Simulation summary

According to HSE06, cesium hexafluorohafnate (Cs2HfF6) (P-3m1) has a theoretical smallest direct band-gap energy Eg,dir of 9.37 eV, a ρ_calc of 5.01 g/cm³ and a signed distance to the hull of all other phases (positive above) of -44 meV per atom.
At the r2SCAN level, K3Ta3O6(BO3)2 (P-62m) shows a ρ_calc of 5.54 g/cm³, a signed distance to the hull of all other phases (positive above) of -17 meV per atom and a cohesive energy (E_coh) of 6.51 eV/atom. As measured, it has a density of 5.61 g/cm³ (single crystal, measured density).
At the r2SCANh level, ilmenite magnesium metastannate shows a theoretical smallest direct band-gap energy Eg,dir of 4.71 eV, a ρ_calc of 5.67 g/cm³ and a signed distance to the hull of all other phases (positive above) of 11 meV per atom.
At the r2SCAN level, SrAu5 (P6/mmm) shows a ρ_calc of 13.92 g/cm³, a cohesive energy (E_coh) of 3.64 eV/atom and a total DOS at the Fermi energy of 0.34 per eV per atom.
At the r2SCAN level, Na5Rh2OsO8 (C2/m) shows an atomic volume of 11.0 Å^3/atom.
According to r2SCAN+U, Rb2Li3Mn3O8 (F222) (remark: the magnetic order is undecided) has a magnetic moment of 0.12 Bohr magnetons per atom.
According to r2SCAN+rVV10, LuSCl (P4_2/mmc) has a ρ_calc of 5.12 g/cm³, a signed distance to the hull of all other phases (positive above) of 19 meV per atom and a cohesive energy (E_coh) of 5.45 eV/atom.
At the r2SCAN level, Ba3FeRhO7 (I4mm) shows a ρ_calc of 6.73 g/cm³, a signed distance to the hull of all other phases (positive above) of 36 meV per atom, a cohesive energy (E_coh) of 5.18 eV/atom and a total DOS at the Fermi energy of 0.29 per eV per atom.
At the r2SCAN level, LiGdSn (P-62m) shows a ρ_calc of 6.42 g/cm³, a signed distance to the hull of all other phases (positive above) of 9 meV per atom, a cohesive energy (E_coh) of 3.67 eV/atom and a total DOS at the Fermi energy of 0.09 per eV per atom.
According to r2SCAN+rVV10, RbMn2AsS (Cmcm) has a largest atomic magnetic moment of 3.90 μ_B, a spontaneous magnetization of 0.00 T and an energy by which FM order is favored over the best competing order of -496 meV per magnetic atom.
At the r2SCAN+rVV10 level, C2N2Cl4 (P21/c) shows an atomic volume of 19.3 Å^3/atom.
At the r2SCAN level, ScIrAs (Pnma) shows a modulus of rigidity (G) of 62 GPa and a Young modulus of 165 GPa.